Relaxed structures from a DFT study of C on Si's site near the interface of SiO2 on the polar faces of 4H-SiC (model 3)

They can include metastable forms and reference structures, such as a clean host or a free molecule. Learned potentials proposed many of the starting structures, and made any amorphous part.

A periodic cell (C92H8O62Si118, charge -1, net moment 1 μB), relaxed in HSE06:
280
Lattice="11.0972 0 0 -0.4268 11.089 0 -0.2774 0.1456 26.3739" pbc="T T T"
C 4.117 4.494 0.606
C 3.275 7.484 0.59
C 0.036 0.056 0.75
C 8.031 0.79 0.676
C 5.027 1.526 0.701
C 1.954 2.184 0.747
C 10.126 3.013 0.732
C 7.131 3.765 0.68
C 1.15 5.222 0.744
C 5.508 9.647 0.682
C 9.293 5.968 0.793
C 6.31 6.711 0.762
C 0.331 8.175 0.792
C 8.511 8.983 0.818
C 2.41 10.414 0.829
Si 3.711 2.75 1.239
Si 9.77 1.266 1.283
Si 6.734 2.028 1.315
Si 0.723 3.498 1.34
Si 8.845 4.244 1.326
Si 5.845 4.983 1.305
Si 2.862 5.74 1.267
Si 5.011 7.943 1.305
Si 4.185 10.886 1.285
Si -0.108 6.457 1.369
Si 8.027 7.206 1.351
Si 2.028 8.661 1.373
Si 10.228 9.448 1.413
Si 7.175 10.184 1.374
Si 1.624 0.546 1.623
C 9.728 1.277 3.201
C 6.726 2.022 3.198
C 3.72 2.76 3.159
C 0.743 3.499 3.226
C 8.852 4.237 3.214
C 5.858 4.98 3.188
C 2.883 5.732 3.17
C -0.101 6.46 3.247
C 8.015 7.218 3.229
C 5.009 7.944 3.194
C 7.165 10.165 3.241
C 4.167 10.889 3.195
C 2.039 8.67 3.254
C 10.175 9.428 3.284
C 1.613 0.545 3.409
Si 6.299 0.299 3.85
Si 8.438 2.51 3.84
Si 5.434 3.256 3.817
Si 2.456 4 3.821
Si 7.575 5.476 3.837
Si 4.584 6.217 3.823
Si 6.723 8.434 3.849
Si 3.343 1.048 3.886
Si 0.309 1.794 3.909
Si 10.563 4.737 3.861
Si 1.607 6.947 3.862
Si 9.724 7.697 3.88
Si 3.742 9.171 3.86
Si 0.766 9.888 3.946
Si 8.878 10.654 3.878
C 6.299 0.295 5.737
C 8.436 2.513 5.732
C 5.44 3.257 5.71
C 2.461 3.998 5.712
C 10.572 4.74 5.748
C 7.579 5.476 5.725
C 4.59 6.219 5.707
C 1.609 6.955 5.742
C 6.724 8.429 5.736
C 3.74 9.175 5.749
C 3.329 1.045 5.765
C 0.32 1.787 5.782
C 9.72 7.697 5.763
C 0.76 9.903 5.812
C 8.868 10.649 5.765
Si 6.72 2.025 6.35
Si 5.865 4.987 6.34
Si 2.887 5.722 6.341
Si 1.612 0.553 6.409
Si 9.713 1.288 6.388
Si 3.738 2.775 6.362
Si 0.76 3.515 6.382
Si 8.864 4.245 6.358
Si -0.093 6.466 6.384
Si 8.01 7.2 6.368
Si 5.016 7.936 6.363
Si 2.04 8.669 6.404
Si 10.144 9.415 6.415
Si 7.155 10.149 6.373
Si 4.17 10.896 6.386
C 6.715 2.023 8.224
C 3.728 2.775 8.234
C 8.872 4.25 8.233
C 5.861 4.99 8.216
C 2.885 5.726 8.2
C 8.019 7.201 8.246
C 5.013 7.933 8.241
C 1.608 0.552 8.298
C 9.717 1.286 8.258
C 0.767 3.515 8.262
C -0.083 6.476 8.265
C 2.036 8.672 8.282
C 10.147 9.419 8.298
C 7.153 10.141 8.255
C 4.16 10.895 8.262
Si 7.149 3.761 8.832
Si 10.989 0.058 8.932
Si 8.004 0.787 8.857
Si 4.994 1.547 8.874
Si 2.041 2.284 8.924
Si 10.155 3.015 8.879
Si 4.138 4.502 8.856
Si 1.205 5.245 8.891
Si 9.313 5.979 8.882
Si 6.31 6.713 8.862
Si 3.306 7.422 8.889
Si 0.334 8.193 8.946
Si 8.443 8.915 8.92
Si 5.436 9.654 8.884
Si 2.458 10.39 8.922
C 7.992 0.78 10.719
C 7.123 3.779 10.689
C 6.33 6.717 10.732
C 10.979 0.066 10.832
C 4.962 1.58 10.753
C 2.042 2.276 10.827
C 10.177 3.034 10.753
C 3.99 4.639 10.752
C 1.398 5.304 10.799
C 9.37 5.981 10.76
C 3.259 7.228 10.796
C 8.452 8.905 10.822
C 5.405 9.628 10.764
C 2.457 10.355 10.812
C 0.337 8.211 10.858
C 2.893 5.72 11.028
Si 6.703 2.038 11.269
Si 8.875 4.263 11.31
Si 5.798 5.019 11.298
Si 1.608 0.539 11.44
Si 9.671 1.312 11.414
Si 0.809 3.565 11.437
Si 8.04 7.152 11.431
Si 4.984 7.857 11.393
Si 7.137 10.133 11.372
Si 4.152 10.902 11.394
Si 3.714 2.858 11.492
Si 0.001 6.473 11.473
Si 2.061 8.609 11.507
Si 10.147 9.436 11.509
C 6.703 2.003 13.07
C 8.898 4.269 13.129
C 5.81 4.987 13.102
C 7.129 10.118 13.236
C 1.597 0.582 13.315
C 9.601 1.313 13.32
C 0.724 3.535 13.318
C 8.01 7.106 13.345
C 5.007 7.865 13.26
C 4.175 10.888 13.276
C -0.057 6.492 13.376
C 2.079 8.692 13.441
C 3.771 2.799 13.471
C 10.143 9.461 13.458
Si 6.313 0.342 13.749
Si 0.231 1.803 13.826
Si 8.269 2.664 13.834
Si 6.723 8.357 13.816
Si 3.342 1.036 13.924
Si 5.626 3.305 13.867
Si 10.521 4.774 13.886
Si 7.497 5.265 13.856
Si 4.592 6.122 13.94
C 2.856 5.678 13.951
Si 9.706 7.676 13.991
Si 3.847 9.149 13.956
Si 0.803 9.974 14.049
Si 8.77 10.673 13.968
Si 2.389 3.955 14.169
Si 1.637 6.977 14.152
C 7.147 3.728 15.075
O 6.443 0.577 15.364
O 0.021 1.796 15.435
O 6.738 8.353 15.443
O 10.262 4.858 15.529
O 5.218 6.014 15.488
H 9.666 7.654 15.47
O 3.377 0.835 15.552
O 4.232 9.134 15.592
O 8.455 10.719 15.604
O 0.988 10.221 15.693
O 1.998 3.479 15.757
O 1.441 7.375 15.776
H 7.149 3.736 16.159
Si 7.111 11.136 16.422
Si 0.918 2.541 16.543
Si 5.576 8.786 16.477
Si 2.357 0.127 16.585
Si 4.804 6.122 17.027
Si 10.562 4.848 17.112
O 3.232 6.011 17.248
Si 1.827 6.77 17.215
O 6.303 10.003 17.269
O 7.904 1.231 17.446
O 1.585 1.33 17.368
O -0.118 3.333 17.508
O 5.289 7.594 17.53
O 0.73 5.686 17.595
O 2.706 10.501 17.804
O 5.473 4.918 17.86
O 9.383 5.529 18.006
O 1.832 7.777 18.491
Si 7.594 1.679 18.94
O 7.018 3.184 19.005
Si 5.712 4.113 19.222
Si 9.628 6.27 19.44
Si 2.575 10.519 19.411
O 10.504 7.648 19.459
O 4.459 3.175 19.641
O 6.529 0.688 19.674
O 8.983 1.609 19.774
Si 0.911 8.2 19.751
O 1.162 9.811 19.848
O 3.83 9.616 19.919
O 8.163 6.668 19.979
O 3.061 0.929 20.051
O 5.995 5.191 20.394
O 10.386 5.174 20.38
O 5.871 7.852 20.518
Si 3.84 2.167 20.755
Si 6.778 6.546 20.785
Si 4.774 8.927 21.03
O 1.337 7.629 21.219
Si 6.277 0.594 21.279
Si 9.045 1.675 21.378
O 5.018 1.523 21.663
O 5.591 10.151 21.73
O 2.923 3.038 21.759
O 9.428 3.161 21.834
Si 10.353 4.477 21.829
O 10.11 0.637 21.998
O 7.595 1.229 21.971
O 3.809 8.13 22.045
O 2.793 5.697 22.1
Si 2.471 7.274 22.312
O 0.701 4.133 22.434
O 7.145 6.409 22.36
Si 2.3 4.247 22.621
O 9.648 5.517 22.824
O 8.77 9.622 23.275
Si 8.259 5.994 23.439
Si 9.503 11.056 23.448
O 2.033 7.589 23.878
O -0.126 11.05 24.118
O 2.706 4.187 24.204
O 8.677 7.271 24.316
Si 8.076 8.736 24.435
O 9.019 0.815 24.466
O 7.727 4.93 24.5
O 6.47 8.631 24.534
O 5.265 4.099 24.622
O 7.16 2.435 24.672
O 3.979 9.098 24.695
O 5.954 11.11 24.681
O 4.088 6.392 24.768
Si 3.912 4.811 25.114
Si 3.185 7.721 25.062
Si 7.591 0.993 25.2
Si 6.749 3.874 25.205
Si 5.395 9.675 25.205
Si 0.82 0.403 25.572
O 1.361 1.972 25.72
O 8.552 9.42 25.809
O 1.743 10.563 25.796
H 4.758 1.654 25.978
H 9.881 3.18 26.008
H 0.818 5.36 26.021
H 6.052 6.859 26.042
H 9.045 6.132 26.079
H 0.051 8.333 26.07

A periodic cell (C92H8O62Si118, charge +2), relaxed in HSE06:
280
Lattice="11.0972 0 0 -0.4268 11.089 0 -0.2774 0.1456 26.3739" pbc="T T T"
C 4.121 4.497 0.602
C 3.28 7.491 0.593
C 8.034 0.789 0.676
C 5.033 1.529 0.699
C 1.964 2.171 0.735
C 10.131 3.01 0.732
C 7.135 3.765 0.677
C 1.158 5.218 0.744
C 5.511 9.649 0.684
C 0.038 0.053 0.753
C 9.296 5.967 0.792
C 6.312 6.712 0.763
C 0.336 8.174 0.791
C 8.513 8.979 0.813
C 2.418 10.426 0.822
Si 3.721 2.759 1.233
Si 9.764 1.265 1.281
Si 6.741 2.031 1.308
Si 0.718 3.501 1.343
Si 8.844 4.245 1.32
Si 5.848 4.983 1.297
Si 2.869 5.743 1.263
Si 8.027 7.206 1.347
Si 5.014 7.947 1.302
Si 4.196 10.89 1.285
Si -0.109 6.455 1.365
Si 2.027 8.657 1.373
Si 10.224 9.444 1.41
Si 7.176 10.186 1.369
Si 1.609 0.542 1.632
C 9.732 1.276 3.205
C 6.73 2.022 3.2
C 3.724 2.761 3.159
C 0.749 3.496 3.229
C 8.857 4.237 3.216
C 5.862 4.981 3.189
C 2.887 5.733 3.175
C -0.096 6.46 3.248
C 8.019 7.217 3.233
C 5.013 7.946 3.199
C 7.17 10.164 3.243
C 4.171 10.892 3.2
C 2.043 8.675 3.257
C 10.18 9.428 3.288
C 1.616 0.546 3.419
Si 6.304 0.3 3.845
Si 8.439 2.51 3.836
Si 5.439 3.258 3.81
Si 2.462 4.001 3.814
Si 7.577 5.476 3.832
Si 4.591 6.219 3.815
Si 6.726 8.434 3.846
Si 3.349 1.052 3.882
Si 0.308 1.795 3.909
Si 10.564 4.738 3.856
Si 1.611 6.948 3.855
Si 9.727 7.697 3.876
Si 3.748 9.174 3.856
Si 0.768 9.887 3.947
Si 8.879 10.654 3.875
C 6.304 0.296 5.74
C 8.439 2.514 5.736
C 5.444 3.259 5.714
C 2.464 3.998 5.716
C 7.582 5.477 5.731
C 4.596 6.221 5.712
C 1.613 6.958 5.747
C 6.728 8.429 5.743
C 3.333 1.049 5.773
C 0.324 1.79 5.791
C 10.577 4.741 5.752
C 9.726 7.696 5.77
C 3.744 9.178 5.755
C 0.766 9.903 5.822
C 8.873 10.649 5.768
Si 6.725 2.024 6.343
Si 5.87 4.986 6.33
Si 2.894 5.723 6.314
Si 1.617 0.555 6.404
Si 9.715 1.288 6.384
Si 3.745 2.778 6.355
Si 0.763 3.517 6.374
Si 8.866 4.243 6.352
Si -0.088 6.466 6.374
Si 8.015 7.201 6.362
Si 5.02 7.939 6.354
Si 2.048 8.671 6.396
Si 10.147 9.417 6.41
Si 7.159 10.151 6.368
Si 4.176 10.9 6.381
C 6.719 2.024 8.228
C 8.875 4.251 8.237
C 5.865 4.992 8.229
C 2.889 5.727 8.195
C 8.027 7.203 8.248
C 1.612 0.552 8.302
C 9.72 1.287 8.262
C 3.733 2.782 8.252
C 0.772 3.518 8.277
C -0.075 6.475 8.28
C 5.016 7.934 8.254
C 2.042 8.671 8.299
C 10.15 9.421 8.3
C 7.157 10.142 8.258
C 4.163 10.9 8.268
Si 7.157 3.755 8.826
Si 4.147 4.508 8.82
Si 3.313 7.421 8.849
Si 10.99 0.06 8.928
Si 8.007 0.788 8.856
Si 5.003 1.548 8.873
Si 2.043 2.277 8.918
Si 10.152 3.013 8.874
Si 1.211 5.245 8.853
Si 9.313 5.977 8.877
Si 6.324 6.717 8.852
Si 0.331 8.201 8.941
Si 8.447 8.919 8.915
Si 5.442 9.663 8.879
Si 2.465 10.397 8.919
C 7.99 0.782 10.725
C 7.125 3.778 10.689
C 6.347 6.723 10.727
C 10.977 0.069 10.835
C 4.963 1.586 10.761
C 2.041 2.266 10.827
C 10.18 3.034 10.754
C 3.967 4.669 10.786
C 1.431 5.314 10.837
C 9.379 5.98 10.762
C 3.251 7.192 10.83
C 8.452 8.909 10.825
C 5.403 9.631 10.764
C 2.46 10.353 10.816
C 0.329 8.221 10.857
C 2.89 5.721 10.963
Si 6.706 2.037 11.276
Si 8.88 4.262 11.307
Si 5.831 5.033 11.279
Si 1.601 0.53 11.44
Si 9.668 1.31 11.416
Si 0.806 3.537 11.422
Si 8.056 7.161 11.427
Si 5.015 7.864 11.372
Si 7.139 10.135 11.376
Si 4.153 10.903 11.398
Si 3.701 2.833 11.487
Si -0.012 6.497 11.465
Si 2.035 8.625 11.499
Si 10.138 9.448 11.511
C 6.701 2.005 13.081
C 8.904 4.264 13.127
C 5.822 4.981 13.088
C 5.008 7.874 13.24
C 7.127 10.116 13.244
C 1.596 0.588 13.316
C 9.596 1.315 13.327
C 0.723 3.542 13.305
C 8.017 7.106 13.343
C 4.178 10.889 13.279
C -0.055 6.492 13.374
C 2.078 8.701 13.434
C 3.772 2.797 13.473
C 10.142 9.466 13.461
Si 6.316 0.341 13.769
Si 0.223 1.794 13.831
Si 8.269 2.663 13.845
Si 6.734 8.361 13.821
Si 3.343 1.019 13.934
Si 5.637 3.302 13.882
Si 10.509 4.773 13.903
Si 7.52 5.267 13.859
C 2.846 5.673 13.935
Si 4.671 6.152 13.886
Si 9.699 7.692 14
Si 3.85 9.162 13.962
Si 8.766 10.673 13.984
Si 0.79 9.994 14.06
Si 2.364 3.847 14.183
Si 1.576 7.048 14.155
C 7.144 3.746 15.081
O 6.45 0.576 15.375
O 0.027 1.833 15.432
O 6.702 8.264 15.439
O 10.239 4.861 15.528
O 4.964 5.949 15.479
H 9.687 7.649 15.479
O 3.37 0.842 15.554
O 4.231 9.126 15.581
O 8.45 10.695 15.609
O 0.996 10.218 15.694
O 1.996 3.517 15.767
O 1.59 7.298 15.775
H 7.145 3.747 16.166
Si 7.112 11.123 16.445
Si 5.564 8.755 16.483
Si 2.36 0.131 16.607
Si 0.902 2.559 16.571
Si 10.504 4.862 17.131
Si 4.748 6.068 17.081
Si 1.829 6.747 17.292
O 6.306 9.964 17.253
O 1.587 1.35 17.363
O 3.193 5.923 17.38
O 7.914 1.213 17.454
O -0.135 3.355 17.512
O 5.248 7.55 17.504
O 0.665 5.724 17.569
O 5.502 4.871 17.818
O 2.7 10.502 17.812
O 9.331 5.544 18.009
O 1.816 7.797 18.504
Si 7.607 1.665 18.957
O 7.037 3.174 18.995
Si 5.728 4.092 19.219
O 10.49 7.656 19.447
Si 2.571 10.526 19.433
Si 9.602 6.286 19.457
O 4.467 3.165 19.621
O 6.538 0.675 19.675
O 9.001 1.598 19.774
Si 0.883 8.221 19.774
O 1.148 9.828 19.849
O 3.824 9.616 19.92
O 3.059 0.94 20.048
O 8.147 6.692 19.995
O 5.988 5.199 20.36
O 10.377 5.175 20.359
O 5.841 7.847 20.522
Si 3.846 2.175 20.755
Si 6.758 6.549 20.795
Si 4.76 8.932 21.046
O 1.311 7.641 21.231
Si 6.282 0.591 21.285
Si 9.056 1.675 21.381
O 5.027 1.531 21.656
O 2.934 3.056 21.749
O 5.584 10.152 21.741
O 9.427 3.165 21.826
Si 10.35 4.481 21.817
O 10.125 0.643 22.004
O 7.607 1.222 21.971
O 2.785 5.713 22.099
O 3.784 8.152 22.06
Si 2.453 7.285 22.32
O 0.699 4.141 22.421
O 7.118 6.392 22.369
Si 2.296 4.258 22.61
O 9.642 5.531 22.798
O 8.765 9.623 23.275
Si 8.256 5.992 23.429
Si 9.505 11.051 23.443
O 2.021 7.591 23.891
O -0.121 11.033 24.122
O 2.703 4.194 24.199
O 8.672 7.267 24.315
Si 8.076 8.731 24.43
O 9.035 0.81 24.479
O 7.748 4.926 24.505
O 6.47 8.629 24.545
O 5.271 4.104 24.622
O 7.165 2.433 24.673
O 3.971 9.109 24.705
O 5.957 11.112 24.684
O 4.093 6.4 24.775
Si 3.914 4.815 25.096
Si 3.186 7.725 25.053
Si 7.599 0.991 25.189
Si 6.757 3.876 25.192
Si 5.395 9.678 25.196
Si 0.811 0.397 25.567
O 1.38 1.965 25.734
O 8.561 9.411 25.811
O 1.761 10.591 25.81
H 4.766 1.654 25.975
H 9.886 3.178 26.008
H 0.827 5.352 26.02
H 6.055 6.863 26.043
H 9.044 6.134 26.076
H 0.053 8.33 26.068

A periodic cell (C92H8O62Si118, charge -2), relaxed in HSE06:
280
Lattice="11.0972 0 0 -0.4268 11.089 0 -0.2774 0.1456 26.3739" pbc="T T T"
C 4.118 4.494 0.601
C 3.276 7.485 0.586
C 0.036 0.056 0.744
C 8.03 0.79 0.671
C 5.028 1.526 0.696
C 1.955 2.185 0.742
C 10.126 3.014 0.725
C 7.131 3.764 0.676
C 1.151 5.222 0.737
C 5.51 9.646 0.676
C 9.294 5.968 0.788
C 6.31 6.711 0.757
C 0.333 8.175 0.788
C 8.512 8.984 0.814
C 2.41 10.414 0.822
Si 3.713 2.751 1.239
Si 9.769 1.267 1.282
Si 6.734 2.028 1.317
Si 0.723 3.5 1.339
Si 8.847 4.244 1.326
Si 5.846 4.982 1.306
Si 2.862 5.74 1.263
Si 8.027 7.206 1.349
Si 5.012 7.943 1.306
Si 4.186 10.885 1.284
Si -0.107 6.457 1.369
Si 2.029 8.662 1.373
Si 10.23 9.448 1.413
Si 7.175 10.185 1.373
Si 1.625 0.547 1.619
C 9.728 1.277 3.195
C 6.727 2.022 3.196
C 3.722 2.761 3.153
C 0.743 3.499 3.22
C 8.853 4.237 3.209
C 5.858 4.98 3.184
C 2.884 5.732 3.161
C -0.1 6.46 3.242
C 8.016 7.218 3.223
C 5.01 7.945 3.189
C 2.04 8.671 3.249
C 7.165 10.166 3.236
C 4.168 10.889 3.188
C 10.176 9.429 3.279
C 1.614 0.546 3.402
Si 8.438 2.511 3.84
Si 5.435 3.257 3.818
Si 2.457 4.001 3.821
Si 7.577 5.476 3.837
Si 4.584 6.217 3.824
Si 6.725 8.434 3.85
Si 6.299 0.299 3.85
Si 3.344 1.048 3.885
Si 0.31 1.793 3.907
Si 10.564 4.737 3.861
Si 1.609 6.947 3.863
Si 9.725 7.698 3.88
Si 3.743 9.171 3.86
Si 0.767 9.889 3.945
Si 8.879 10.655 3.879
C 6.3 0.295 5.735
C 8.437 2.514 5.73
C 5.441 3.258 5.707
C 2.462 3.999 5.705
C 10.575 4.74 5.745
C 7.583 5.477 5.719
C 4.59 6.219 5.701
C 1.612 6.954 5.737
C 6.727 8.431 5.729
C 3.741 9.174 5.745
C 3.33 1.042 5.757
C 0.32 1.786 5.775
C 9.719 7.698 5.757
C 0.76 9.906 5.805
C 8.869 10.651 5.762
Si 5.866 4.992 6.342
Si 2.889 5.721 6.347
Si 1.613 0.555 6.41
Si 9.716 1.289 6.389
Si 6.72 2.026 6.351
Si 3.734 2.775 6.362
Si 0.767 3.513 6.383
Si 8.867 4.247 6.359
Si -0.088 6.47 6.385
Si 8.01 7.201 6.369
Si 5.019 7.932 6.364
Si 2.037 8.667 6.404
Si 10.146 9.415 6.416
Si 7.156 10.149 6.374
Si 4.17 10.894 6.386
C 6.715 2.025 8.224
C 3.724 2.772 8.226
C 8.874 4.252 8.233
C 5.864 4.994 8.21
C 2.886 5.726 8.203
C 8.022 7.201 8.246
C 5.018 7.931 8.235
C 1.609 0.551 8.298
C 9.719 1.289 8.258
C 0.772 3.512 8.256
C -0.08 6.48 8.258
C 2.032 8.672 8.274
C 10.147 9.421 8.298
C 7.153 10.142 8.254
C 4.16 10.895 8.261
Si 7.147 3.766 8.834
Si 10.992 0.059 8.932
Si 8.004 0.789 8.857
Si 4.99 1.551 8.875
Si 2.043 2.286 8.924
Si 10.162 3.021 8.881
Si 4.141 4.499 8.863
Si 1.205 5.245 8.902
Si 9.32 5.981 8.883
Si 6.309 6.713 8.862
Si 3.307 7.425 8.9
Si 0.338 8.192 8.945
Si 8.444 8.915 8.919
Si 5.433 9.65 8.886
Si 2.458 10.385 8.923
C 7.993 0.783 10.72
C 7.123 3.783 10.691
C 6.325 6.717 10.735
C 10.981 0.067 10.832
C 4.962 1.58 10.754
C 2.045 2.284 10.831
C 10.182 3.037 10.755
C 3.985 4.648 10.756
C 1.411 5.309 10.804
C 9.373 5.983 10.76
C 3.26 7.225 10.799
C 8.453 8.905 10.822
C 5.406 9.629 10.765
C 2.457 10.356 10.813
C 0.345 8.207 10.86
C 2.898 5.726 11.008
Si 6.7 2.043 11.267
Si 8.879 4.267 11.309
Si 5.785 5.015 11.303
Si 1.612 0.544 11.439
Si 9.675 1.316 11.411
Si 0.815 3.582 11.444
Si 8.037 7.15 11.427
Si 4.97 7.858 11.398
Si 7.137 10.134 11.37
Si 4.15 10.901 11.393
Si 3.723 2.872 11.498
Si 0.012 6.462 11.477
Si 2.077 8.603 11.512
Si 10.153 9.432 11.505
C 6.703 2.006 13.07
C 8.9 4.271 13.131
C 5.806 4.992 13.112
C 7.129 10.119 13.236
C 1.597 0.581 13.319
C 9.603 1.316 13.32
C 0.732 3.535 13.333
C 8.011 7.108 13.346
C 5.008 7.861 13.27
C 4.174 10.889 13.28
C -0.053 6.496 13.387
C 3.769 2.799 13.488
C 2.077 8.688 13.456
C 10.142 9.461 13.456
Si 6.312 0.344 13.745
Si 0.234 1.804 13.829
Si 8.271 2.666 13.832
Si 6.723 8.356 13.816
Si 3.341 1.037 13.928
Si 5.624 3.307 13.868
Si 10.527 4.776 13.885
Si 7.496 5.267 13.856
Si 4.586 6.122 13.959
Si 9.706 7.677 13.99
Si 3.847 9.147 13.958
Si 0.801 9.97 14.046
Si 8.772 10.675 13.962
C 2.859 5.68 14.061
Si 2.393 3.958 14.198
Si 1.637 6.975 14.179
C 7.151 3.726 15.077
O 6.441 0.578 15.364
O 0.013 1.783 15.441
O 6.748 8.368 15.446
O 10.272 4.857 15.535
O 5.25 6.029 15.504
H 9.654 7.662 15.47
O 3.369 0.825 15.56
O 4.236 9.137 15.601
O 8.459 10.725 15.603
O 0.971 10.218 15.697
O 1.994 3.456 15.785
O 1.407 7.393 15.806
H 7.154 3.735 16.161
Si 7.114 11.139 16.415
Si 5.583 8.793 16.477
Si 2.344 0.117 16.584
Si 0.906 2.524 16.552
Si 4.813 6.138 17.032
Si 10.573 4.84 17.113
Si 1.824 6.769 17.223
O 3.242 6.037 17.266
O 6.309 10.011 17.274
O 7.904 1.236 17.444
O 1.567 1.31 17.383
O -0.131 3.321 17.518
O 5.304 7.606 17.543
O 0.746 5.664 17.614
O 2.695 10.489 17.806
O 5.471 4.93 17.875
O 9.392 5.529 18.006
O 1.822 7.768 18.511
Si 7.591 1.679 18.935
O 7.014 3.185 19.012
Si 5.707 4.113 19.226
Si 9.625 6.265 19.44
Si 2.566 10.513 19.41
O 10.492 7.648 19.474
O 4.456 3.169 19.64
O 6.526 0.688 19.671
O 8.978 1.61 19.775
Si 0.901 8.198 19.762
O 3.825 9.614 19.921
O 1.155 9.809 19.861
O 8.156 6.653 19.976
O 3.056 0.923 20.053
O 5.987 5.18 20.41
O 10.384 5.17 20.384
O 5.867 7.844 20.524
Si 3.836 2.162 20.752
Si 6.774 6.537 20.788
Si 4.769 8.922 21.028
O 1.32 7.631 21.235
Si 6.273 0.59 21.275
Si 9.039 1.675 21.377
O 5.013 1.517 21.661
O 5.589 10.146 21.725
O 2.922 3.036 21.756
O 9.421 3.16 21.837
Si 10.351 4.473 21.832
O 10.106 0.638 21.995
O 7.59 1.226 21.969
O 3.801 8.127 22.041
O 2.783 5.697 22.097
Si 2.463 7.274 22.318
O 0.699 4.123 22.433
O 7.148 6.404 22.362
Si 2.298 4.244 22.621
O 9.653 5.516 22.828
O 8.77 9.622 23.27
Si 8.262 5.992 23.441
Si 9.501 11.057 23.447
O 2.03 7.59 23.881
O -0.127 11.054 24.113
O 2.71 4.185 24.2
O 8.679 7.274 24.311
Si 8.074 8.737 24.433
O 9.014 0.819 24.457
O 7.733 4.924 24.498
O 6.469 8.63 24.523
O 5.269 4.107 24.613
O 7.152 2.433 24.666
O 3.98 9.096 24.687
O 5.955 11.107 24.673
O 4.085 6.393 24.758
Si 3.914 4.813 25.114
Si 3.186 7.722 25.065
Si 7.587 0.993 25.199
Si 6.748 3.873 25.206
Si 5.395 9.673 25.203
Si 0.82 0.404 25.571
O 1.361 1.973 25.713
O 8.549 9.424 25.803
O 1.743 10.564 25.787
H 4.76 1.653 25.973
H 9.881 3.18 26.002
H 0.817 5.36 26.014
H 6.051 6.857 26.037
H 9.048 6.13 26.075
H 0.053 8.333 26.066
